We ran PET-MAD-S 1.6 (machine-learned potential) on Pt3Sn in Fm-3m (remark: doubtful: the cell is unstable against strain in DFT) and found that its elastic constant C11 is 133.4 GPa, its elastic constant C12 is 210.1 GPa and its elastic constant C44 is 62.46 GPa.
When KBiSe2 in P4/mbm is calculated with SevenNet-0 (machine-learned potential), the elastic constant C11 is 28.58 GPa, the elastic constant C12 is 6.32 GPa, the elastic constant C13 is 3.87 GPa, the elastic constant C33 is 62.26 GPa and the elastic constant C44 is -4.29 GPa.
When WZnSi2 in I-4m2 is calculated with DFT-PBEsol (remark: doubtful: the cell is unstable against strain in DFT), the elastic constant C11 is 148.0 GPa, the elastic constant C12 is 291.9 GPa, the elastic constant C13 is 108.6 GPa, the elastic constant C33 is 262.5 GPa and the elastic constant C44 is 1.96 GPa.
When ScTa2Sn4 in I4/mmm is calculated with PET-MAD-S 1.6 (machine-learned potential), the elastic constant C11 is 118.7 GPa, the elastic constant C12 is 129.7 GPa, the elastic constant C13 is 57.03 GPa, the elastic constant C33 is 207.6 GPa and the elastic constant C44 is -12.82 GPa.
When ZrAgF6 in Fm-3m is calculated with PET-MAD-S 1.6 (machine-learned potential), the elastic constant C11 is 23.18 GPa, the elastic constant C12 is 97.85 GPa and the elastic constant C44 is 5.18 GPa.
We ran DFT-HSE06 on Ba2La2O5 in P4/mmm (remark: doubtful: the cell is unstable against strain in DFT) and found that its elastic constant C11 is 103.7 GPa, its elastic constant C12 is 122.7 GPa, its elastic constant C13 is 60.27 GPa, its elastic constant C33 is 89.66 GPa and its elastic constant C44 is 19.24 GPa.
We ran GFN1-xTB (tight binding) on In4NPAs2 in P-4m2 and found that its elastic constant C11 is 92.95 GPa, its elastic constant C12 is 43.38 GPa, its elastic constant C13 is 49.24 GPa, its elastic constant C33 is 73.06 GPa and its elastic constant C44 is -8.54 GPa.
When CsCl-type InLa in Pm-3m is calculated with PET-MAD-S 1.6 (machine-learned potential), the elastic constant C11 is 38.14 GPa, the elastic constant C12 is 44.93 GPa and the elastic constant C44 is 27.43 GPa.
We ran PET-OMAD-S (machine-learned potential) on Cu3In2Sb in P4/mmm (remark: doubtful: it relaxed to a cell whose proportions differ from the given one's by over 8%) and found that its elastic constant C11 is 85.52 GPa, its elastic constant C12 is 85.11 GPa, its elastic constant C13 is 81.74 GPa, its elastic constant C33 is 84.32 GPa and its elastic constant C44 is -1.34 GPa.
When CuAl2 in I4/mmm is calculated with DFT-PBEsol (remark: doubtful: differences from other cells or methods may come from unequal k-meshes, smearings or other settings), the elastic constant C11 is 169.6 GPa, the elastic constant C12 is 85.78 GPa, the elastic constant C13 is 64.29 GPa, the elastic constant C33 is 174.9 GPa and the elastic constant C44 is 2.21 GPa.
When lanthanum carbide in Fm-3m is calculated with MACE-MPA-0 (machine-learned potential), the elastic constant C11 is 34.30 GPa, the elastic constant C12 is 63.34 GPa and the elastic constant C44 is -176.8 GPa.
When MnCo3 in P-6m2 is calculated with DFT-r2SCAN (remark: doubtful), the elastic constant C11 is -210.0 GPa, the elastic constant C12 is 626.4 GPa, the elastic constant C13 is 109.0 GPa, the elastic constant C33 is 322.1 GPa, the elastic constant C44 is 7.91 GPa and the local orbital moment on the most magnetic species is 0.093 μB.
We ran EAM (force field) on TiPtNi2Al4 in R3m and found that its elastic constant C11 is 94.09 GPa, its elastic constant C12 is 73.95 GPa, its elastic constant C13 is 47.73 GPa, its elastic constant C33 is 138.0 GPa and its elastic constant C44 is -10.36 GPa.
When NpRu2Ge2 in I4/mmm is calculated with SevenNet-l3i5 (machine-learned potential), the elastic constant C11 is 114.9 GPa, the elastic constant C12 is 189.6 GPa, the elastic constant C13 is 90.07 GPa, the elastic constant C33 is 184.9 GPa and the elastic constant C44 is 6.78 GPa.
When Sc3Ag3VS8 in R-3m is calculated with PET-OMat-S (machine-learned potential), the elastic constant C11 is 108.0 GPa, the elastic constant C12 is 41.62 GPa, the elastic constant C13 is 45.64 GPa, the elastic constant C33 is 76.36 GPa and the elastic constant C44 is -2.59 GPa.
When Ag2BrI in P4/mmm (with the lattice vectors of Na2BrI) is calculated with DFT-r2SCAN, the elastic constant C11 is 30.65 GPa, the elastic constant C12 is 10.67 GPa, the elastic constant C13 is 18.80 GPa, the elastic constant C33 is 20.03 GPa and the elastic constant C44 is 9.26 GPa.
When KIn3P2Te2 in P-4m2 is calculated with DFT-PBEsol (remark: doubtful: the cell is unstable against strain in DFT), the elastic constant C11 is 67.92 GPa, the elastic constant C12 is 11.71 GPa, the elastic constant C13 is 27.63 GPa, the elastic constant C33 is 62.91 GPa and the elastic constant C44 is -78.78 GPa.
We ran DFT-r2SCAN on KIn3Sb2Te2 in P-4m2 (remark: doubtful: the cell is unstable against strain in DFT) and found that its elastic constant C11 is 54.12 GPa, its elastic constant C12 is 9.82 GPa, its elastic constant C13 is 21.77 GPa, its elastic constant C33 is 48.07 GPa and its elastic constant C44 is -21.86 GPa.
When PbZnTe2 in R-3m is calculated with SevenNet-0 (machine-learned potential), the elastic constant C11 is 50.07 GPa, the elastic constant C12 is 50.77 GPa, the elastic constant C13 is 33.27 GPa, the elastic constant C33 is 62.98 GPa and the elastic constant C44 is 12.57 GPa.
When Nb8Cr in I4/mmm is calculated with PET-OMat-S (machine-learned potential), the elastic constant C11 is 235.2 GPa, the elastic constant C12 is 143.3 GPa, the elastic constant C13 is 144.6 GPa, the elastic constant C33 is 239.6 GPa and the elastic constant C44 is -2.94 GPa.
We ran SevenNet-0 (machine-learned potential) on BaMgAg2Nb2O8 in P-3 (with the lattice vectors of BaMgAg2As2O8) and found that its elastic constant C11 is 115.3 GPa, its elastic constant C12 is 135.7 GPa, its elastic constant C13 is 59.43 GPa, its elastic constant C33 is 101.9 GPa and its elastic constant C44 is 9.62 GPa.
When MgTaRuAu in F-43m is calculated with MACE-MPA-0 (machine-learned potential) (remark: doubtful: the cell is unstable against strain in DFT), the elastic constant C11 is 141.5 GPa, the elastic constant C12 is 165.8 GPa and the elastic constant C44 is 52.26 GPa.
We ran PET-OMat-S (machine-learned potential) on Ti8Ir in I4/mmm and found that its elastic constant C11 is -3.98 GPa, its elastic constant C12 is 246.6 GPa, its elastic constant C13 is 104.3 GPa, its elastic constant C33 is 145.2 GPa and its elastic constant C44 is 38.97 GPa.
When TaFe6Al in P4/mmm is calculated with PET-OMat-S (machine-learned potential), the elastic constant C11 is 150.8 GPa, the elastic constant C12 is 198.7 GPa, the elastic constant C13 is 124.0 GPa, the elastic constant C33 is 177.4 GPa and the elastic constant C44 is 64.91 GPa.
We ran DFT-r2SCAN on HfMnRhNi in F-43m (remark: doubtful: the cell is unstable against strain in DFT) and found that its elastic constant C11 is 161.7 GPa, its elastic constant C12 is 169.2 GPa and its elastic constant C44 is 77.03 GPa.
We ran PET-OMAD-S (machine-learned potential) on tantalum monoarsenide in P63/mmc (remark: doubtful: the cell is unstable against strain in DFT) and found that its elastic constant C11 is 136.2 GPa, its elastic constant C12 is 219.3 GPa, its elastic constant C13 is 35.82 GPa, its elastic constant C33 is 379.6 GPa and its elastic constant C44 is 11.58 GPa.
When SrPdSb2O6 in R3 (with the lattice vectors of SrPdBi2O6) is calculated with DFT-r2SCAN, the elastic constant C11 is 90.64 GPa, the elastic constant C12 is 87.48 GPa, the elastic constant C13 is 10.01 GPa, the elastic constant C33 is -7.69 GPa and the elastic constant C44 is 6.26 GPa.
We ran SevenNet-0 (machine-learned potential) on Zr4Ru in R-3m (remark: doubtful: it relaxed to a cell whose proportions differ from the given one's by over 8%) and found that its elastic constant C11 is 112.1 GPa, its elastic constant C12 is 104.1 GPa, its elastic constant C13 is 76.38 GPa, its elastic constant C33 is 133.9 GPa and its elastic constant C44 is 5.21 GPa.
When ZnIn2GeO6 in P-3m1 is calculated with SevenNet-l3i5+D3(BJ) (machine-learned potential) (remark: doubtful: the cell is unstable against strain in DFT), the elastic constant C11 is 155.7 GPa, the elastic constant C12 is 114.5 GPa, the elastic constant C13 is 37.98 GPa, the elastic constant C33 is 60.62 GPa and the elastic constant C44 is -16.29 GPa.
We ran DFT-r2SCAN on LuN2 in Fm-3m (with the lattice vectors of NpN2) (remark: doubtful) and found that its elastic constant C11 is -66.36 GPa.
When RbYIn2Br6 in R3 is calculated with SevenNet-l3i5 (machine-learned potential), the elastic constant C11 is 12.87 GPa, the elastic constant C12 is 10.19 GPa, the elastic constant C13 is 5.95 GPa, the elastic constant C33 is 6.57 GPa and the elastic constant C44 is 3.49 GPa.
When UMn2Sn2 in I4/mmm is calculated with PET-OMat-S (machine-learned potential) (remark: not the ground state; doubtful: it relaxed to a cell whose proportions differ from the given one's by over 8%), the elastic constant C11 is 27.61 GPa, the elastic constant C12 is 50.62 GPa, the elastic constant C13 is 38.63 GPa, the elastic constant C33 is 85.48 GPa and the elastic constant C44 is 2.13 GPa.